- rock-salt potassium fluoride, (111) biaxial strain, ε<sub>∥</sub> = +1.6%, ε<sub>⊥</sub> = 0: HSE calculated band gap 7.90 eV; vs measured: unstrained KF (rocksalt, Fm-3m): band gap = 10.7 eV
- MgBeGe<sub>2</sub>P<sub>4</sub> [I-4, tetragonal], in the MgBeSn<sub>2</sub>P<sub>4</sub> lattice: HSEsol calculated band gap 1.57 eV
- I<sub>8</sub>Br<sub>3</sub>Cl [P1, triclinic]: HSE06+D3(BJ) calculated band gap 2.33 eV
- WC-type ruthenium monoboride, (10-10) biaxial strain, ε<sub>∥</sub> = +2%, ε<sub>⊥</sub> = 0: AM05 calculated band gap 0.00 eV
- W<sub>2</sub>VMo<sub>3</sub>Cr<sub>2</sub> intermetallic [I4mm, tetragonal]: HSE calculated band gap 0.00 eV
- CuAl [P4/mmm]: HSE03 calculated band gap 0.00 eV; vs measured: CuAl (C2/m): band gap = 0 eV (metallic, no gap)
- ZnCdGeSiAs4 [I-4]: HISS (remark: doubtful) calculated band gap 0.52 eV
- SnSi3 [Pmma], -2% uniaxial strain along [001]: r²SCAN calculated band gap 0.00 eV
- Sn6STe5 [P-3m1], at 4 GPa: optB88-vdW calculated band gap 0.00 eV
- Rh<sub>2</sub>Co<sub>3</sub>Ni intermetallic [C2/m, monoclinic], +2% strain along the [001] axis, no transverse cell relaxation: r²SCAN calculated band gap 0.00 eV
- ScBiSbInO6 [R3]: DD-PBE0 calculated band gap 4.74 eV
- Pt4NiPd3Si4 [I-42m]: DFT-LDA calculated band gap 0.00 eV